First-principles data

## KMn₄IrAs₂ (space group P4/mmm)
DFT-r2SCAN results
bulk modulus: 40 GPa

## AlZr₃N₅ (space group Cmcm)
DFT-r2SCAN results
net spin moment: 0.00 μB per atom